Calculated properties

- lone Cu adatom on an Ni-doped Cu(111) surface (1/4 of top-layer sites substituted): r2SCAN+rVV10 (remark: the added element's arrangement is assumed) distance to the nearest Ni atom (at its lowest site) 2.28 Å, height above the clean surface's outermost atom (at its lowest site) 1.77 Å, Bader charge (at its lowest site) 0.06 e, magnitude of its Hirshfeld spin moment (at its lowest site) 0.00 μB
- monoclinic-phase HfO2(-111) without adsorbates, one impact of a neutral 5 eV F atom, incident along the normal, aimed at a point 0.1 Å from the highest Hf atom, on a line that passes 1.69 Å from O at the top and 0.10 Å from Hf 0.9 Å below the top, slab at 0 K, at the moment of the greatest force on the projectile: RPBE on r2SCAN geometries (remark: not checked against measurements; one trajectory, not a mean) potential energy (relative to the slab at rest and the projectile far away) 4.74 eV